DFT results

crystal	space group	functional	remark	result
ZnGa2SiAs4	I-42m, no. 121	r²SCAN	-	aa component of the lattice thermal conductivity tensor at 300 K (BTE with r2SCAN force constants) 25.07 W/m-K; r2SCAN lattice thermal conductivity κL in the b direction at 300 K from the phonon Boltzmann equation 25.07 W/m-K; c-axis lattice thermal conductivity at 300 K from the Boltzmann transport equation with r2SCAN 24.34 W/m-K; phonon MFP at 50% of cumulative κL at 300 K from the Boltzmann transport equation with r2SCAN 258.1 nm; κL (avg., isotopically pure, 300 K, r2SCAN-BTE) 25.51 W/m-K; 4ph scattering rate Γ_4ph normalised by the total rate for heat-carrying modes at 300 K (BTE with r2SCAN force constants) 9.1 %
RbTlCdSe3	C2, no. 5	r2SCAN+rVV10	-	aa component of the lattice thermal conductivity tensor at 300 K (BTE with r2SCAN force constants) 0.40 W/m-K; r2SCAN lattice thermal conductivity κL in the b direction at 300 K from the phonon Boltzmann equation 0.41 W/m-K; c-axis lattice thermal conductivity at 300 K from the Boltzmann transport equation with r2SCAN 0.24 W/m-K; phonon MFP at 50% of cumulative κL at 300 K from the Boltzmann transport equation with r2SCAN 12.3 nm; κL (avg., isotopically pure, 300 K, r2SCAN-BTE) 0.35 W/m-K; 4ph scattering rate Γ_4ph normalised by the total rate for heat-carrying modes at 300 K (BTE with r2SCAN force constants) 21.4 %
ZrNiGe	Pnma, no. 62	r²SCAN	without scattering by electrons; metallic, and in good metals electrons carry most of the heat; the lattice part leaves out scattering by electrons, so may be too high	aa component of the lattice thermal conductivity tensor at 300 K (BTE with r2SCAN force constants) 8.74 W/m-K; r2SCAN lattice thermal conductivity κL in the b direction at 300 K from the phonon Boltzmann equation 8.50 W/m-K; c-axis lattice thermal conductivity at 300 K from the Boltzmann transport equation with r2SCAN 7.09 W/m-K; κL (avg., isotopically pure, 300 K, r2SCAN-BTE) 8.58 W/m-K; maximum directional lattice thermal conductivity at 300 K from the Boltzmann transport equation with r2SCAN 8.74 W/m-K
Ga4SnSb2Te	I-42m, no. 121	r2SCAN+rVV10	-	aa component of the lattice thermal conductivity tensor at 300 K (BTE with r2SCAN force constants) 14.89 W/m-K; r2SCAN lattice thermal conductivity κL in the b direction at 300 K from the phonon Boltzmann equation 14.89 W/m-K; c-axis lattice thermal conductivity at 300 K from the Boltzmann transport equation with r2SCAN 13.39 W/m-K; phonon MFP at 50% of cumulative κL at 300 K from the Boltzmann transport equation with r2SCAN 192.9 nm; κL (avg., isotopically pure, 300 K, r2SCAN-BTE) 14.65 W/m-K; 4ph scattering rate Γ_4ph normalised by the total rate for heat-carrying modes at 300 K (BTE with r2SCAN force constants) 12.6 %